[rev-vdW-DF2] SiH2I2 on Si-terminated NiSi2(111): I-Si bond length within the adsorbate = 2.46 Å, Si-H bond length within the adsorbate = 1.49 Å